Computed values

Within r2SCAN meta-GGA, tetragonal Mg2RhPd in P4/mmm, #123 is found to have a width of the hyperbolic region of 0.00 eV and an average interband dielectric loss factor ε″ over the 800–2500 nm band of 26.

Within r2SCAN meta-GGA, monoclinic Sc6As2Te3Se in C2/m, #12 is found to have a reflectance at 450 nm of 28 %, a reflectance at 550 nm of 28 %, a reflectance at 633 nm of 29 % and a reflectance at 650 nm of 29 %.